crystal & system & functional & remark & result \\
\hline
(001)-oriented silicon substrate with a clean 2×1 germanium cap three atomic layers thick & reaction Si2H6(g) → Si2H5* + H* (dissociative adsorption) at the two atoms of one dimer (bare Ge and bare Ge), in-plane supercell area 2.36 nm² & transition-state theory on HSE06-D3(BJ)//r²SCAN+rVV10 & r2SCAN+rVV10 missed its lab check on barriers & log10 of the rate of crossing the barrier in s⁻¹ (from the gas at 1 Torr, per free site, 400 °C) 2.4; log10 of the rate of crossing the barrier in s⁻¹ (from the gas at 1 Torr, per free site, 600 °C) 2.3; log10 of the rate of crossing the barrier in s⁻¹ (from the gas at 1 Torr, per free site, 800 °C) 2.3; log10 of the rate of crossing the barrier in s⁻¹ (from the gas at 1 Torr, per free site, 1000 °C) 2.3; log10 of the rate constant of crossing the barrier in s⁻¹ (from the adsorbed state, 400 °C) 7.8; log10 of the rate constant of crossing the barrier in s⁻¹ (from the adsorbed state, 600 °C) 8.7 \\
gaseous ZnEt(SH) & name: ethyl(sulfanyl)zinc & r²SCAN-D4//ωB97X-D3(BJ) & not checked against measurements & vertical ionization energy 9.07 eV; adiabatic ionization energy 8.82 eV; adiabatic electron affinity 0.17 eV; anion vertical detachment energy 1.05 eV \\
CH$_{2}$CCHCHCHCHCC(ads) → CH$_{2}$CCHCH(ads) + CHCHCC(ads) on PtSi(011) with Si termination, axes b < a < c & - & RPBE//rev-vdW-DF2 & a much lower path may exist & activation barrier from the adsorbed reactant 2.44 eV \\
S⁻ formation from gaseous MoSF$_{3}$ by electron-induced ion-pair dissociation, leaving MoF$_{3}$⁺ & - & B2GP-PLYP-D3(BJ)//ωB97X-D3(BJ) & not checked against measurements & thermochemical threshold energy at 0 K 11.52 eV \\
a-Al$_{2}$O$_{3}$ with an OH site density of 7.2 sites/nm² & tricarbonyl(cycloheptatriene)molybdenum adsorbed on a full inhibitor layer of butylphosphonic acid (bound by BuPO3H2 + OH* → PC4H10O3* + H2O; 5.4 per nm²), in-plane cell area 1.11 nm² & optB88-vdW//r²SCAN+rVV10 & not checked against measurements; one patch of a glass that a learned potential made; the reference layer relaxed to a lower form; the slab has a lower form & molecular adsorption energy (negative if bound) -0.96 eV \\
gaseous SiH & name: silylidyne radical & binary-encounter-Bethe (BEB) theory on Hartree-Fock orbitals with an ωB97M-V threshold & not checked against measurements & total electron-impact ionization cross section at 50 eV 4.99 Å²; total electron-impact ionization cross section at 70 eV 4.72 Å²; total electron-impact ionization cross section at 100 eV 4.19 Å²; total electron-impact ionization cross section at 200 eV 2.92 Å²; total electron-impact ionization cross section at 500 eV 1.55 Å²; total electron-impact ionization cross section at 1000 eV 0.902 Å² \\
fragmentation of surface-bound SiClN(C(CH$_{3}$)(NCH(CH$_{3}$)$_{2}$))(CH(CH$_{3}$)$_{2}$) into the adsorbates N,N'-diisopropylacetamidinate and SiCl on the cobalt/silicon-terminated (110) face of CoSi$_{2}$ & iPr-amd: N,N'-diisopropylacetamidinate & harmonic transition-state theory on RPBE//rev-vdW-DF2 & no saddle, as the path falls straight to the products & log10 of the forward rate constant in s⁻¹ (200 °C) 9.6; log10 of the forward rate constant in s⁻¹ (300 °C) 10.1; log10 of the forward rate constant in s⁻¹ (400 °C) 10.5; log10 of the backward rate constant in s⁻¹ (300 °C, per site at unit coverages) 0.4 \\
the gas-phase dissociative electron attachment e⁻ + ZrCpBr3 → ZrCpBr2 + Br⁻ & - & ωB97M-V//ωB97X-D3(BJ) & not checked against measurements & thermochemical threshold energy at 0 K 0.69 eV \\
Cl in place of Si at the MoSi$_{2}$(110) (tetragonal) / TiN(111) (N-terminated) coincidence interface & most stable solute position, Γ = 1/0.71 atoms/nm², 4:9 interface supercell, twisted by 0.1°, TiN lattice strained 0.9% and 0.6% & r2SCAN & an idealized interface, with no sites tried inside the TiN & shortest Cl-Mo distance from the solute 2.67 Å; shortest Cl-Si distance from the solute 2.73 Å; shortest Cl-N distance from the solute 2.92 Å; Bader charge of the Cl solute -0.59 e; Voronoi volume of the Cl solute 19.0 Å³ \\
the aqueous cleavage of the Si-C bond of SiF3-CH3 (a cluster model of a low-k organosilicate) by HF2⁻ & 2 further explicit waters, etchant at 1 mol/L, associative path & PBE0-D3(BJ)/SMD//B3LYP-D4 & this method missed its lab check & Gibbs energy of the reactant complex relative to the separated reactants (25 °C) 29.9 kJ/mol; Gibbs energy of the first transition state relative to the separated reactants (Si-F forms and H transfer, 25 °C) 35.5 kJ/mol; Gibbs energy of the first intermediate relative to the separated reactants (adduct, 25 °C) 11.4 kJ/mol; Gibbs energy of the second intermediate relative to the separated reactants (adduct, 25 °C) 51.7 kJ/mol; Gibbs energy of the third transition state relative to the separated reactants (Si-C breaks and H transfer, 25 °C) 123.6 kJ/mol; Gibbs energy of the product complex relative to the separated reactants (25 °C) -100.5 kJ/mol \\
the gas-phase oxidative addition Rh(C2H4)(acac) + H2O → RhH(C2H4)(acac)(OH) & acac: acetylacetonate & transition-state theory with Eckart tunneling on ωB97M-V//ωB97X-D3(BJ) & this method missed its lab check on rates; may be far slower at low pressure & log10 of the rate constant in cm³ molecule⁻¹ s⁻¹ (100 °C, high-pressure limit) -16.4; log10 of the rate constant in cm³ molecule⁻¹ s⁻¹ (200 °C, high-pressure limit) -15.9; log10 of the rate constant in cm³ molecule⁻¹ s⁻¹ (300 °C, high-pressure limit) -15.4; log10 of the rate constant in cm³ molecule⁻¹ s⁻¹ (400 °C, high-pressure limit) -15.1 \\
bare Rh(111) substrate & ordered monolayer of the thiol C8H18S (R-SH → RS* + ½ H2, R = octyl), areal density 4.6 nm⁻², 2-molecule supercell & optB88-vdW on rev-vdW-DF2 geometries & not checked against measurements & reaction energy per molecule (from the uncoated surface and the gas, negative if favourable) -2.76 eV \\
the gas-phase dissociative ionization e⁻ + Hf(NH2)(NMe2)3 → Hf(NH2)(NMe2)2 + NMe2⁺ + 2 e⁻ & - & PBE0-D3(BJ)//ωB97X-D3(BJ) & not checked against measurements; a ground state's spin is unsure; the ion is taken intact, though it has a lower isomer & thermochemical threshold energy at 0 K 12.58 eV \\
a shorted capacitor of tetragonal (P4mm) KNbO3 (001) between Au(001) electrodes & 17 cation planes thick, ending in KO, fcc Au strained to fit the film, abrupt single-domain model & LDA on r²SCAN+rVV10 geometries & the same calculation in HSE06 missed its lab check; a band edge is near the Fermi level in r2SCAN+rVV10, so carriers may spill into the film & electron barrier (interface that the polarization points away from) 1.46 eV; electron barrier (interface that the polarization points toward) 1.10 eV; hole barrier (interface that the polarization points away from) 0.07 eV; hole barrier (interface that the polarization points toward) 0.43 eV \\
gas-phase DEA pathway of InCl$_{2}$(NiPr$_{2}$) with InCl$_{2}$⁻ as the ionic fragment and NiPr$_{2}$ as the neutral fragment & - & r²SCAN-D4//ωB97X-D3(BJ) & not checked against measurements & thermochemical threshold energy at 0 K -1.06 eV \\
bare W(110) & reaction Hf(NMe2)4 → Hf(NMe2)3* + NMe2* (Hf(NMe2)4 = tetrakis(dimethylamido)hafnium) at a full inhibitor layer of hexanethiol (bound by HexSH → C6H13S* + ½ H2; 6.1 per nm²), 1.48 nm² cell & optB88-vdW//r²SCAN+rVV10 & not checked against measurements; from a constrained structure, not a true saddle; the inhibitors move aside, over an unknown barrier & transition-state energy (relative to the separated reactants) 12.61 eV; activation barrier (from the adsorbed state) 13.18 eV; shift of the transition-state energy by the inhibitor (inhibited less uninhibited surface, each at its best site) 15.57 eV \\